Calculated properties

| Crystal | Case | Functional | Remark | Result |
|---|---|---|---|---|
| one Y atom on free-standing pristine monolayer 1T-TiS2 | - | RPBE on r2SCAN+rVV10 geometries | not checked against measurements | barrier to pass through the sheet from where it lands 2.96 eV |
| single chromium adatom on a suspended hexagonal SiO$_2$ bilayer without defects | - | RPBE on r2SCAN+rVV10 geometries | not checked against measurements | barrier to pass through the sheet from where it lands 1.02 eV |
| lone B atom on a substrate-free monolayer of hexagonal BN with one vacant N site | the relaxed defect's two sides differ, and one is called the upper | rev-vdW-DF2 on r2SCAN+rVV10 geometries | r2SCAN+rVV10 missed the one such barrier measured; only between two bound sites, not for getting free; leaving the opening costs more; changing places with one of the sheet's atoms may be far easier; partly strain, at r2SCAN+rVV10's lattice constant | barrier to pass through the sheet from where it lands (from above) 0.30 eV; barrier to pass through the sheet from where it lands (from below) 0.30 eV |
| isolated Sb atom on a suspended pristine 1H-WSe$_2$ monolayer | - | RPBE on r2SCAN+rVV10 geometries | not checked against measurements; assumes that the spin changes freely | barrier to pass through the sheet from where it lands 5.74 eV |